Formula; System; Method; Remark; Result
NiI2 adsorbed on the (010) surface of NiSi with mixed Ni/Si termination (lattice parameters b < a < c); -; rev-vdW-DF2; this method missed its lab check; "adsorption energy (negative if bound) -4.43 eV; formation energy (against Ni(s), HI(g) and H2(g)) -3.55 eV"
hydroxylated monoclinic HfO2(001), with 7.6 bridging OH per nm²; "Hf atom (in Cl2HHfO; bonded to O and 2 Cl, and to 3 O of the surface) of the adsorbed product of the step O-HfCl3* + H2O → O-HfCl2(OH)* + HCl (earlier: HfCl4 binds at O-H and loses Cl as HCl), coverage 0.95 per nm²"; HSE06 ΔSCF on r2SCAN+rVV10 geometries; "its lab check passed, but had no case like this; the product may have lower forms; less sure for a transition metal in a compound"; core-level Hf 4f7/2 binding-energy shift (relative to the substrate's own line) 0.52 eV
nitrogen adatom on bare amorphous Al2O3; 0.90/nm² coverage; r2SCAN+rVV10; one small patch, and a learned potential made the glass; "shortest bond from adsorbate N to surface Al 1.85 Å; shortest bond from adsorbate N to surface O 1.50 Å"
Al(111) (clean); "band of the torsion of CH3 bonded to C (mixed with the rock of CH3 bonded to C; one mode per cell) at the reacting site after the step Ru(dmbd)(CO)3 → Ru(dmbd)(CO)2* + CO* (dmbd = 2,3-dimethylbutadiene), lateral cell size 1.1 nm²"; rev-vdW-DF2; "not checked against measurements; the product may have lower forms"; infrared intensity (per cell, field normal to the surface) 0.3 km/mol
O_i at the (100) 180° domain wall in Pca2₁ Hf0.5Zr0.5O2; reversed-tetragonal wall with registered polar layers, cation planes ordered alternately along c, Q = -2, defect located at (0, 0, 0.5) in the non-polar parent's cell, one defect per 51 Å² of domain wall; r2SCAN+rVV10; "not checked against measurements; the extra O can hold its layer partly reversed; the wall slides freely from some places; uncorrected for its images' field, which can attract the wall"; binding energy to the wall (positive if they attract) 0.367 eV
reaction Ru(C6H6)(tmm)* → Ru(tmm)* + C6H6* on Ru(0001) precovered with 7.5 NH per nm²; 1.59 nm² cell, tmm: trimethylenemethane; optB88-vdW//rev-vdW-DF2; "the same calculation in rev-vdW-DF2 missed its lab check on clean surfaces' barriers; the layer has a lower arrangement that the search missed; the path may rise further; any barrier to entering the layer is left out; only an estimate, as no saddle converged"; energy of the transition state relative to the gas-phase reactant 0.20 eV
hexagonal La2O3; Ba_{La} center, best-case growth conditions for incorporation, μ_Ba = -4.49 eV and μ_La = -7.53 eV with the elemental standard states as zero; r2SCAN with HSE06 band edges; "the defect may not keep this charge in a larger cell; not checked against measurements"; formation energy with Fermi level at valence band top (charge +3) 1.11 eV
Si substituting for Ta at the (10-12) twin boundary in WC-type TaN; one solute atom per 0.69 nm²; RPBE; not checked against measurements; Rice-Wang change in the work of separation per solute atom (negative if embrittling) (solute at its most stable site on either fracture surface) -2.18 eV
4H-SiC; (P_{C} + P_{Si}) complex, polytype: 4H, defect charge: +1, total spin: 1/2, C site: hexagonal, Si site: quasi-cubic, approx. defect point group: Cs; HSE06; this charge is never the stable one; "net spin on all the C atoms 0.26 electrons; net spin on all the P atoms 0.35 electrons; net spin on all the Si atoms 0.39 electrons"
MoO2Cl2 on a GaAs(110) slab terminated by one OH per top Ga atom and one H per top As atom; coverage 0.74 per nm², reacted: split into MoO3Cl (with O from the surface, unbound) and Cl (on Ga), 1 Mo-Cl bond opened; rev-vdW-DF2//r2SCAN+rVV10; "not checked against measurements; the surface is metastable, as it has a lower form; other products may be lower"; reactive adsorption energy from the gas (negative if exothermic) -1.64 eV
α-AlF3(01-12) with one added AlF3 unit; reaction Al* + THF(g) → Al(THF)* at the added Al atom (originally bonded to 5 F), 1.92 nm² cell; ωB97M-V//r2SCAN+rVV10; "not checked against measurements; a state may be metastable"; reaction energy of the ligand's uptake -1.18 eV
a-InGaZnO4 (low density, 4.75 g/cc); "In atom (neighbours O at 2.11, 2.21, 2.23, 2.24 and 2.26 Å; nearest metal Zn at 2.96 Å; 1.99 Å from the defect) at an O vacancy holding one H (charge 0; as H on metal; the missing O was bonded to 3 In; nearest metals In at 1.8 Å, In at 2.0 Å, In at 2.2 Å, Zn at 3.1 Å and Zn at 3.3 Å)"; HSE06 on r2SCAN geometries; "not checked against measurements; a learned potential made the glass; it may ionize in a larger cell; this method's Ga and In couplings were 30 to 70% too small in two measured radicals; the isotropic part lacks core polarization; this form is never the stable one in HSE06"; "isotropic ¹¹⁵In hyperfine coupling 1595 MHz; principal ¹¹⁵In hyperfine value (smallest in size) 1544 MHz; principal ¹¹⁵In hyperfine value (middle in size) 1548 MHz; principal ¹¹⁵In hyperfine value (largest in size) 1694 MHz"
intralayer Ni interstitial in free-standing monolayer 1T-SnS2; -; r2SCAN+rVV10 + spin-orbit coupling; "the same atoms are lower as another defect; a charge between them is left out, and may be lower; such values missed their lab check"; transition level above valence band (+2/0) 0.38 eV
initially clean Si(111)-(2×2) adatom–rest-atom surface after adsorption of 15.6 F atoms per nm²; lateral cell area of 1.53 nm²; r2SCAN+rVV10; a rebuilt layer, which a real surface needn't reach; number of broken back bonds in the cell 24
the reaction Sc(acac)3(g) + SiH2I2(g) → ScSi(s) + 9/2 C2H2(g) + 6 CO(g) + 7 H2(g) + 2 I(g); acac: acetylacetonate; rev-vdW-DF2; this method missed its lab check, putting depositions too far uphill; "electronic reaction energy 28.35 eV; reaction free energy with each gas at 1 bar (200 °C) 14.42 eV; reaction free energy with each gas at 1 bar (300 °C) 11.96 eV; reaction free energy with each gas at 1 bar (400 °C) 9.50 eV"
polar orthorhombic (Pca21) Hf0.5Zr0.5O2 with Mg on 6.25% of the cation sites and compensating vacancies on 3.12% of the O sites; (111) film at 0% biaxial strain, one quasi-random Hf15Zr15Mg2O62 cell, uniform polarization reversal with oxygen crossing the cation planes, through Pbcm; r2SCAN+rVV10; not checked against measurements; "switching barrier 162.2 meV per formula unit; energy of the reversed state relative to the start, with the dopants left in place 19.0 meV per formula unit; spontaneous polarization (half the charge switched along c) 69.4 μC/cm²; spontaneous polarization (normal to the film) 40.5 μC/cm²"
Pt(111) (clean surface); "Hf atom (in C6H18HfN3; bonded to 3 N, and to 3 Pt of the surface) of the adsorbed product of the step Hf(NMe2)4 → Hf(NMe2)3* + NMe2*, adsorption density 0.94 nm⁻²"; r2SCAN ΔSCF on r2SCAN+rVV10 geometries; "not checked against measurements; the program warned about the relaxation's electronic state; the product may have lower forms; less sure for a transition metal in a compound"; "core-level Hf 4f7/2 binding-energy shift (relative to Hf bonded to 4 N in gaseous Hf(NMe2)4, after adding the adsorbate-free surface's work function) 0.63 eV; initial-state part of the Hf 4f7/2 shift (relative to Hf bonded to 4 N in gaseous Hf(NMe2)4, after adding the adsorbate-free surface's work function) 2.69 eV; final-state (screening) part of the Hf 4f7/2 shift (relative to Hf bonded to 4 N in gaseous Hf(NMe2)4, after adding the adsorbate-free surface's work function) -2.06 eV"
N vacancy with added S near the SiO2/Si3N4 interface; 1.1 Å deep in a-SiO2, measured from interface 1; TASK; "one site in one model; the same calculation in HSE06 missed its lab check"; transition level above valence band of amorphous Si3N4 (+1/-1) 2.37 eV
additional Ir atom in BPSG containing three B and two P atoms for every 14 Si atoms; q = -1 e, Fermi level in mid-gap, arithmetic mean over the global-minimum sites of the cells; DD-PBE0 on r2SCAN geometries; "not checked against measurements; the glass is a bond-switching model"; solution energy (against a free Ir atom) -0.15 eV
wurtzite GaN; (Mn_{Ga} + Va_{N}) complex, charge -1, spin 2, about C1 symmetry, nucleus: N with 4 Ga at 1.92 to 1.97 Å, 3.59 Å from the atom with the most spin, mean of 2 alike; PBEsol on HSE06 geometries; may be spin-contaminated; "isotropic ¹⁴N hyperfine coupling a -3.40 MHz; axial ¹⁴N hyperfine coupling b (A∥ = a + 2b) -0.16 MHz; quadrupole coupling eQVzz/h of ¹⁴N -0.20 MHz; net spin on the atom (in its Voronoi cell) -0.021 electrons"
CH3OH* → CH2OH* + H* on Rh(211) at a MeCp precoverage of 1.7 nm⁻²; simulation cell of 1.78 nm² in the surface plane; optB88-vdW//rev-vdW-DF2; "the same calculation in rev-vdW-DF2 missed its lab check on clean surfaces' barriers; the layer has a lower arrangement that the search missed; the clean surface's cell may differ in width"; energy of the transition state less that on the clean surface, both relative to the gas 0.09 eV
(101) facet of SiO2 (α-cristobalite) terminated by NH2 at an areal density of 4.9 nm⁻²; band of the Si-N stretch of NH2 bonded to Si (one mode per cell) at the reacting site before the step N-H* + SiMe3(NMe2) → N-SiMe3* + HNMe2, lateral cell size 1.6 nm²; PBEsol; one of several forms of this termination; mean length of the stretching bonds 1.718 Å
amorphous gallium zinc oxide with an atomic Ga:Zn ratio of 1:1; "Zn atom (bonded to 4 O; 2.66 Å from the defect) at interstitial H (charge -1; as a hydroxyl; nearest metals Ga at 2.3 Å, Zn at 2.4 Å, Zn at 2.6 Å, Zn at 2.7 Å and Zn at 2.9 Å)"; r2SCAN; "not checked against measurements; a learned potential made the glass; metals trap two of the electrons; without the cell's charged background, about 0.2 eV higher per unit of positive charge; with the core hole its sign may differ"; "initial-state Zn 1s binding-energy shift (relative to its element's mean in the defect-free film) 0.26 eV; initial-state Zn 1s binding-energy shift (relative to the same atom without the defect) 0.23 eV"
CH3NCH2* on Al/Ru-terminated RuAl(110); -; optB88-vdW//rev-vdW-DF2; the same calculation in rev-vdW-DF2 missed its lab check on binding energies; "harmonic free energy of adsorption at 10 Pa (200 °C) -0.48 eV; harmonic free energy of adsorption at 10 Pa (300 °C) -0.20 eV; harmonic free energy of adsorption at 10 Pa (400 °C) 0.07 eV"